regular Si-O bond near the interface of orthorhombic Hf0.5Zr0.5O2(100) on amorphous SiO2, 0.6 Å into the amorphous SiO2 from interface 1, total charge 0, reaction: among the atoms of Si-O + HF, a step that breaks Hf-O, Hf-O, Si-O, Si-F and O-H and forms Hf-O, Hf-O, Si-F, Si-O and O-H | RPBE (remark: one path at one site in one model; may include a change elsewhere in the stack; not checked against measurements) | ΔE_IS vs. neutral site + HF(g) -0.32 eV | energy of the reaction-path end point relative to the neutral site and HF at infinite separation 1.37 eV
regular network Zn-O bond near the interface of a-InGaZn4O7 with an a-Al2O3 overlayer, 0.2 Å into the amorphous Al2O3 from interface 1, total charge 0, reaction: among the atoms of Zn-O + HF, a step that breaks Zn-O, O-H, O-Al, Al-O, Al-O, Al-O, Al-O and F-H and forms Ga-O, O-Al, O-Al, O-Al, Al-O, Al-F, Al-O, Al-O, Al-O, Al-F, Al-O and O-H | HSE06 (remark: one path at one site in one model; an end point may not be fully relaxed; may include a change elsewhere in the stack; the path dips below its start; not checked against measurements) | ΔE_IS vs. neutral site + HF(g) 0.53 eV
regular Si-N bond near the interface of Si2N2O on Si(001), 2.2 Å into the amorphous Si2N2O from interface 1, total charge 0, reaction: Si-N + HF → Si-F + H-N | r²SCAN+rVV10 (remark: one path at one site in one model; the bonds that change differ from those named; may include a change elsewhere in the stack; not checked against measurements) | ΔE_IS vs. neutral site + HF(g) 0.58 eV | energy of the reaction-path end point relative to the neutral site and HF at infinite separation -1.24 eV
O-vacancy defect near the interface between SiO2 and Si(001), 5.9 Å into the amorphous SiO2 from interface 1, total charge 0, reaction: Si-Si + HF → Si-F + H-Si | r²SCAN+rVV10 (remark: one path at one site in one model; not checked against measurements) | ΔE_IS vs. neutral site + HF(g) 0.49 eV | apparent activation energy relative to the separated neutral site and gas-phase HF 1.15 eV | energy of the reaction-path end point relative to the neutral site and HF at infinite separation -1.44 eV
regular network Al-O bond near the interface of a-InGaZnO4 with an a-Al2O3 overlayer, 0.3 Å into the amorphous InGaZnO4 from interface 1, total charge 0, reaction: among the atoms of Al-O + HF, a step that breaks In-O, In-O, In-O, In-O, In-O, O-Al and O-H and forms In-F, In-O, In-O, In-O, In-O, O-Al and O-H | r2SCAN (remark: one path at one site in one model; may include a change elsewhere in the stack; not checked against measurements) | ΔE_IS vs. neutral site + HF(g) -0.88 eV | energy of the reaction-path end point relative to the neutral site and HF at infinite separation -0.65 eV
regular network Zn-O bond near the interface of a-InGaZn4O7 with an a-HfO2 overlayer, 1.9 Å into the amorphous InGaZn4O7 from interface 2, total charge 0, reaction: among the atoms of Zn-O + HF, a step that breaks Zn-O, Zn-F, O-Hf, Hf-O and O-H and forms Zn-F, O-Hf, O-H and Hf-O | r²SCAN+rVV10 (remark: one path at one site in one model; may include a change elsewhere in the stack; an end point may not be fully relaxed; not checked against measurements) | ΔE_IS vs. neutral site + HF(g) -1.43 eV | energy of the reaction-path end point relative to the neutral site and HF at infinite separation -1.03 eV
regular Si-O bond near the interface of nitrided SiO2 on 4H-SiC(11-20), 0.7 Å into the amorphous SiO2 from interface 1, total charge 0, reaction: Si-O + HF → Si-F + H-O | r²SCAN+rVV10 (remark: one path at one site in one model; an end point may not be fully relaxed; not checked against measurements) | ΔE_IS vs. neutral site + HF(g) -0.26 eV | apparent activation energy relative to the separated neutral site and gas-phase HF 0.85 eV | energy of the reaction-path end point relative to the neutral site and HF at infinite separation 0.68 eV
normal Si-Si bond near the interface between Si(001) and Si4O5N2, 1.0 Å into the Si from interface 1, total charge 0, reaction: Si-Si + HF → Si-F + H-Si | RPBE (remark: one path at one site in one model; not checked against measurements) | ΔE_IS vs. neutral site + HF(g) 0.19 eV | apparent activation energy relative to the separated neutral site and gas-phase HF 1.57 eV | energy of the reaction-path end point relative to the neutral site and HF at infinite separation -0.07 eV
regular Si-Si bond near the SiO2/Si0.5Ge0.5(001) interface with Si0.5Ge0.5 strained to Si, 1.6 Å into the Si0.5Ge0.5 from interface 1, total charge 0, reaction: Si-Si + HF → Si-F + H-Si | r2SCAN (remark: one path at one site in one model; not checked against measurements) | ΔE_IS vs. neutral site + HF(g) -0.35 eV | apparent activation energy relative to the separated neutral site and gas-phase HF 1.54 eV
ordinary bond between two Ge atoms close to where nitrided GeO2 meets the (001) face of germanium, 1.1 Å into the Ge from interface 2, total charge 0, reaction: among the atoms of Ge-Ge + HF, a step that breaks Ge-Ge and F-H and forms Ge-H, Ge-H and Ge-F | HISS (remark: one path at one site in one model; not checked against measurements) | ΔE_IS vs. neutral site + HF(g) 0.15 eV | energy of the reaction-path end point relative to the neutral site and HF at infinite separation 0.94 eV
regular network Hf-O bond near the interface of a-InGa3Zn2O8 with an a-HfO2 overlayer, 3.0 Å into the amorphous HfO2 from interface 1, total charge 0, reaction: among the atoms of Hf-O + HF, a step that breaks O-Hf, O-H, O-Hf, O-Hf, Hf-O, Hf-O and Hf-F and forms Zn-O, O-Hf, O-Hf, O-Hf, O-Hf, O-Hf, O-H, Hf-F, Hf-O, Hf-F and Hf-O | HSE06 (remark: one path at one site in one model; may include a change elsewhere in the stack; not checked against measurements) | ΔE_IS vs. neutral site + HF(g) -0.54 eV | energy of the reaction-path end point relative to the neutral site and HF at infinite separation -0.50 eV
a regular As-As bond near the interface of Al2O3 on As-terminated In0.5Ga0.5As(001), 1.2 Å into the In0.5Ga0.5As from interface 1, the upper As-terminated (001) face of In0.5Ga0.5As against Al2O3, total charge 0, reaction: among the atoms of As-As + HF, a step that breaks As-As, Al-O and F-H and forms As-As, As-H, Al-F and Al-F | HISS (remark: one path at one site in one model; an end point may not be fully relaxed; not checked against measurements) | ΔE_IS vs. neutral site + HF(g) -0.08 eV | energy of the reaction-path end point relative to the neutral site and HF at infinite separation -1.85 eV